Compound; Symmetry; System; Theory; N(E) within ~0.2 eV of EF [states/eV per atom]; E(ε) − E(0) [meV per atom]; Half-trace of the in-plane stress tensor (compression negative) [GPa]
AgCO3; R-3c; +1% biaxial strain in the (0001) plane; OFR2; 0.492; 0.738; 1.208